Simulation summary

Compound & Symmetry & Case & Functional & Remark & Result \\
\hline
La$_{2}$Cu$_{4}$Zn$_{3}$In & P$\bar{4}$m2 & neutral Cu vacancy (site 3 of 3), cell size N$_{atoms}$ = 30 & WC & - & N(E) within ~0.4 eV of E$_{F}$ 0.678 states/eV per atom \\
ScZr$_{4}$Se$_{8}$ & R$\bar{3}$m & neutral Se vacancy (4-fold site), 26-atom simulation cell, with respect to the elemental phases & LDA & doubtful: it includes the strain energy of another functional's geometry & formation energy E$_{f}$ 4.15 eV \\
wolframite-type scandium orthotantalate & - & In at the Ta position, 1-in-8 replacement & evGW0@r2SCAN & - & calculated largest energy gap near the Fermi level 3.951 eV; calculated energy gap between occupied and unoccupied states 2.045 eV \\
UHg$_{2}$ & P6/mmm & (10$\bar{1}$1) facet, thickness t = 9.8 Å & rVV10 & - & N(E) within ~0.2 eV of E$_{F}$ 1.819 states/eV per atom; spin polarization P close to the Fermi level 43.98 %; largest atomic spin magnetic moment 1.590 μB \\
ordered ZnS$_{0.25}$Se$_{0.25}$Te$_{0.5}$ & R3m & I at the Se position (site 2 of 2), 1-in-6 replacement & r²SCAN & - & substitution energy 2.02 eV \\
PtNi6AgAl8 & Cmmm & neutral Ni vacancy (site 2 of 3), 32-atom cell & v2-sregTM & - & N(E) within ~0.4 eV of E$_{F}$ 0.359 states/eV per atom \\
Hf6O & R-3 & neutral H interstitial, 28-atom cell & r²SCAN & - & displacement d$_{max}$ of the most displaced host atom 0.026 Å \\
V$_{5}$RhPt$_{4}$ & P4/mmm & - & vdW-DF3-opt1 & - & N(E) within ~0.2 eV of E$_{F}$ 0.815 states/eV per atom \\
VMo$_{3}$Ru$_{12}$ & Imm2 & - & HISS & - & N(E) within ~0.4 eV of E$_{F}$ 0.867 states/eV per atom \\
ordered Cd$_{0.5}$Hg$_{0.5}$S$_{0.5}$Se$_{0.5}$ & P3m1 & neutral Hg vacancy (next to 3 S and 1 Se), cell size N$_{atoms}$ = 36 & HSE06 & - & calculated largest energy gap near the Fermi level 0.848 eV; calculated energy gap between occupied and unoccupied states 0.000 eV \\
Ca$_{5}$Ir$_{3}$S$_{6}$O$_{6}$ & P$\bar{6}$2m & - & optB88-vdW & - & net magnetic moment μ 0.17 μB/atom \\
Ti3Nb2Ru5 & P2/m & (110) surface, 8.4 Å film & r²SCAN & - & surface formation energy 2.74 J/m^2 \\
Mg2Zn3SSe4 & Cm & (010) surface, 4.0 Å film & HSE06 & - & E$_{vac}$ − E$_{CBM}$ 2.97 eV \\
NbMo$_{3}$S$_{8}$ & Cm & 2D form, 1L & rev-vdW-DF2 & - & vacuum work function 5.98 eV \\
Ca$_{2}$Sc$_{2}$AlSe$_{6}$ & C2/m & - & GGA-PBEsol & - & K$_{0}$ 51 GPa \\
B$_{3}$AlNAs$_{2}$P & Amm2 & - & vdW-DF3-opt2 & doubtful: it includes the strain energy of another functional's geometry & formation energy from the elements -0.24 eV per atom \\